Computed values

MgO (Fm-3m), N on O's site next to N on O's site, charge +2, D2h symmetry, local vibrational mode: the highest of 2, mainly a stretch of N-N by r²SCAN (remark: its lab check passed, but had no case like this) -> harmonic isotopic shift on replacing both ¹⁴N atoms of the defect with ¹⁵N -44.5 cm-1
amorphous In-Ga-O with In:Ga = 1:5, Ga atom (bonded to 4 O; 2.87 Å from the defect) at an O vacancy (charge 0; the missing O was bonded to 3 Ga; nearest metals Ga at 1.5 Å, Ga at 1.8 Å, Ga at 2.4 Å, Ga at 2.9 Å and In at 3.6 Å) by HSE06 on r²SCAN geometries (remark: such values missed their lab check; a learned potential made the glass) -> C_Q(⁷¹Ga) 14.0 MHz
cubic zinc(II) selenide, Se vacancy defect, N↑ − N↓ equivalent to 0 μB at q = +2 and 1 μB at q = +1 by DD-r²SCAN (remark: one charge is never the lowest (negative U); one vibration describes it poorly; from an extrapolated curve; such values missed their lab check) -> Huang–Rhys factor for lattice relaxation after the charge-state change +2 → +1, evaluated in charge state +1 69
hydroxylated (001) surface of monoclinic HfO2 with 7.6 bridging OH groups per nm², N atom (in C11H24N3Zr; bonded to 2 C and Zr, and to Hf of the surface) of reacted ZrCp(NMe2)3 (turned into C11H24N3Zr (with H from the slab, on Hf and O)), surface coverage 0.95 nm⁻² by HSE06 ΔSCF on r²SCAN+rVV10 geometries (remark: its lab check passed, but had no case like this; other products may be lower) -> N 1s binding energy (referenced to the vacuum level of the adsorbate-free surface, calibrated to one measured line) 403.05 eV
amorphous In-Ga-Zn-O (In:Ga:Zn = 1:3:2), Zn atom (bonded to 4 O; 2.50 Å from the defect) at interstitial H (charge -1; as a hydroxyl; nearest metals Ga at 2.4 Å, Zn at 2.5 Å, In at 2.6 Å, Zn at 2.8 Å and Zn at 2.8 Å) by r²SCAN (remark: such values missed their lab check; a learned potential made the glass; metals trap two of the electrons, and in HSE06 such forms are almost never as stable as charge +1) -> ⁶⁷Zn NQCC (C_Q) -28.4 MHz, quadrupolar asymmetry parameter ηQ 0.36
hydroxylated monoclinic ZrO2(-111), with 4.5 bridging OH per nm², Cl atom (bonded to Zr of the surface; accepting an H bond from O) of intact adsorbed Si(nPr)Cl3, coverage 0.75 per nm² by r²SCAN ΔSCF on r²SCAN+rVV10 geometries (remark: not checked against measurements; partly dissociated, with a bond stretched by over 18%; at best metastable, as a reacted form is lower; a bond of the surface opens) -> Cl 2p3/2 binding energy shift referenced to Cl bonded to Si in gaseous Si(nPr)Cl3 -2.98 eV, initial-state part of the Cl 2p3/2 shift (relative to Cl bonded to Si in gaseous Si(nPr)Cl3) -1.25 eV, final-state (screening) part of the Cl 2p3/2 shift (relative to Cl bonded to Si in gaseous Si(nPr)Cl3) -1.73 eV
amorphous In-Ga-Zn-O (In:Ga:Zn = 1:3:6), O atom (bonded to 1 Ga and 2 Zn; 3.02 Å from the defect) at interstitial H (charge -1; as a hydroxyl; nearest metals Zn at 2.6 Å, Zn at 2.7 Å, Zn at 2.9 Å, Ga at 3.0 Å and In at 3.2 Å) by r²SCAN (remark: not checked against measurements; a learned potential made the glass; it may ionize in a larger cell; metals trap two of the electrons, and in HSE06 such forms are almost never as stable as charge +1; without the cell's charged background, about 0.2 eV higher per unit of positive charge; with the core hole its sign may differ) -> initial-state O 1s core-level binding energy shift relative to the O average in the defect-free film 0.01 eV, initial-state contribution to the O 1s binding energy shift, referenced to the same atom with no defect present -0.15 eV
tetragonal rutile stannic oxide, In at the Sn position paired with In at the Sn position, charge 0, spin 1, about Cs symmetry, nucleus: Sn with 6 O at 2.01 to 2.16 Å, 5.13 Å from the atom with the most spin by r²SCAN on HSE06 geometries (remark: the isotropic part lacks core polarization) -> isotropic ¹¹⁹Sn hyperfine coupling constant A_iso 68.0 MHz, ¹¹⁹Sn dipolar hyperfine coupling T (A∥ = a_iso + 2T) 2.76 MHz